Computed values

According to HISS, substitutional C at the O site with added H near the interface between amorphous Al₂O₃ and bixbyite In₂O₃(001) (at a depth of 6.2 Å from interface 1 in bixbyite In₂O₃) (remark: one site in one model; a metastable level in HSE06; the same calculation in HSE06 missed its lab check) has an ε(+2/+1) − E_VBM of bixbyite In₂O₃ of 2.81 eV, an ε(+1/0) − E_VBM of bixbyite In₂O₃ of 3.18 eV and an ε(0/-1) − E_VBM of bixbyite In₂O₃ of 2.84 eV.